First-principles data

NaAlTe₂ (space group #164)
functional: LDA
hole conductivity effective mass (directional harmonic mean): 0.355 m0
Voigt–Reuss–Hill shear modulus: 22.97 GPa
Young's modulus (Voigt–Reuss–Hill average): 58.04 GPa
elastic tensor component C11: 85.90 GPa
elastic tensor component C12: 31.53 GPa

BaMgAg₂Al (space group #119), -1% [110] uniaxial strain
functional: MACE-MPA-0 (machine-learned potential)
strain energy: 0.242 meV/atom
uniaxial stress (+ tensile, − compressive): -0.308 GPa

spinel Ni₂GeO₄, +3% [110] uniaxial strain
functional: PBEsol
volume per atom: 9.9 Å3/atom

Fe3Co2Ni7 (space group C2)
functional: PBEsol
volume per atom: 10.6 Å3/atom

MnAs₂Se₂ (space group #164)
functional: rMS-RPBEl
DOS near EF (about ±0.2 eV): 0.418 states/eV per atom
max. atomic spin moment ms: 2.545 Bohr magnetons

CaRhP (space group #131)
functional: r2SCAN
formation energy: -0.62 eV per atom

VW8 (space group I4/mmm)
functional: PBEsol
lattice constant a: 9.404 Å
cell parameter along the c axis: 3.137 Å
density ρ: 18.21 g/cm3
average distance from each atom to its closest neighbor: 2.703 Å

Ga4N3P (space group R3m), at 8 GPa
functional: r2SCAN
volume per atom: 12.7 Å3/atom